Within HSE06, the (Be_Si + B_C) complex in 4H-SiC (4H polytype, charge 0, spin 1/2, on the hexagonal site of Si and the quasi-cubic site of C, about Cs symmetry, nucleus: C with 4 Si at 1.87 to 1.90 Å, 3.12 Å from the atom with the most spin, mean of 2 alike) (remark: this charge is never the stable one; probably depends on the cell's size) is found to have a smallest-magnitude principal value of the ¹³C hyperfine tensor of -1.22 MHz, a principal ¹³C hyperfine coupling constant of intermediate magnitude of -1.40 MHz, an A(¹³C) principal value (largest in magnitude) of 12.6 MHz and a core spin-polarisation contribution to the ¹³C Fermi contact term of -5.26 MHz.
Within HSE06, the (V_C + Sn_C) complex in diamond (C) (charge -1, spin 1/2, about C2h symmetry, nucleus: C with 4 C at 1.52 to 1.55 Å, 2.4 Å from the atom with the most spin, mean of 4 alike) is found to have a smallest-magnitude principal value of the ¹³C hyperfine tensor of 7.18 MHz, a principal ¹³C hyperfine coupling constant of intermediate magnitude of 7.29 MHz, an A(¹³C) principal value (largest in magnitude) of 12.6 MHz and a core spin-polarisation contribution to the ¹³C Fermi contact term of -1.72 MHz.